Simulation summary

## GeSi3O8 (Cmmm, orthorhombic)
r2SCAN0 results
computed widest gap near the Fermi level: 6.789 eV
computed gap between filled and empty levels: 6.789 eV

## Bi2O2Se (I4/mmm, tetragonal)
rev-vdW-DF2 results
computed widest gap near the Fermi level: 0.252 eV
computed gap between filled and empty levels: 0.252 eV